DFT results

We ran optB86b-vdW on the (010) surface of SiGe3 in Imm2 (19.6 Å film, hydrogen-capped) and found that its E_vac − E_CBM is 4.18 eV.
We ran HSE06@PBE on the (11-20) surface of MgZnO2 in P3m1 (8.2 Å film) and found that its E_vac − E_CBM is 3.31 eV.
When the (100) facet of sodium cuprate(III) in No. 12 (8.6 Å thick layer) is calculated with PBE+U, the E_vac − E_CBM is 5.06 eV.
When the (010) facet of SnGe4Te5 in No. 8 (8.4 Å thick layer) is calculated with HSEsol, the E_vac − E_CBM is 3.98 eV.
When the (0001) facet of α-quartz silica in No. 152 (9.2 Å thick layer) is calculated with SCAN, the E_vac − E_CBM is 4.62 eV. As measured, SiO2 (phase not stated) has an electron affinity of 0.9 eV.
We ran MS2 on the (010) facet of GeSiO4 in No. 65 (9.2 Å thick layer) and found that its E_vac − E_CBM is 5.26 eV.
We ran LDA+SOC on a freestanding sheet of 1T-platinum diselenide in No. 164 (1-layer-thick film) and found that its E_vac − E_CBM is 4.60 eV.
When V(S)^{0} (next to 3 W) in a sheet of W2MoS6 (cell size N_atoms = 27) is calculated with DFT (PBEsol), the E_vac − E_CBM is 4.47 eV.
We ran DFT (PBE) on the (100) surface of Li3PS2Se2 in P-421m (9.2 Å film) and found that its E_vac − E_CBM is 3.89 eV.
We ran DFT (PBE) on the (10-10) surface of 2H-SiC in P63mc (5.4 Å film, hydrogen-capped) and found that its E_vac − E_CBM is 1.63 eV.
When the (11-20) surface of ScCuTe2 in P3m1 (8.5 Å film) is calculated with DFT (r2SCAN), the E_vac − E_CBM is 3.88 eV.
When the (110) surface of zinc-blende SiGe in F-43m (7.9 Å film, hydrogen-capped) is calculated with PBE0@PBE, the E_vac − E_CBM is 2.73 eV.
We ran DFT (LDA) on the (100) surface of Cd5S3Se2 in I-4m2 (4.2 Å film) and found that its E_vac − E_CBM is 4.00 eV.
We ran vdW-DF-cx on the (11-20) facet of wurtzite lithium chloride (11.8 Å thick layer) and found that its E_vac − E_CBM is 1.55 eV.
When the (0001) facet of α-gallium(III) oxide in No. 167 (6.8 Å thick layer) is calculated with PBE+D3(BJ), the E_vac − E_CBM is 4.51 eV. Experiment gives Ga2O3 (C2/m) an electron affinity of 4 eV.
We ran DFT (r2SCAN) on the (11-20) facet of In4GaSb5 in No. 160 (7.0 Å thick layer) and found that its E_vac − E_CBM is 4.33 eV.